{"compound": "*MoOBr3 → *MoBr3 + *O over Mo(321)", "method": "harmonic transition-state theory on r²SCAN+rVV10//rev-vdW-DF2", "remark": "the same calculation in rev-vdW-DF2 missed its lab check on barriers; further bonds break past the saddle", "log10 k_f(200 °C) in s⁻¹": 7.1, "log10 k_f(300 °C) in s⁻¹": 8.3, "log10 k_f(400 °C) in s⁻¹": 9.1}
{"compound": "α-quartz SiO2", "space_group": "P3221", "system": "S on O's site next to interstitial O, charge 0", "method": "DFT (r2SCAN)", "Bader charge of one O atom 1.7 Å from the defect center [e]": -1.34, "Bader charge of one Si atom 2.1 Å from the defect center [e]": 3.12, "Bader charge of one Si atom 2.7 Å from the defect center [e]": 3.21, "Bader charge of one O atom 2.8 Å from the defect center [e]": -1.61, "Bader charge of one O atom 2.9 Å from the defect center [e]": -1.62, "average net Bader charge of 2 oxygen atoms at a distance of 3.0 Å from the defect centre [e]": -1.62}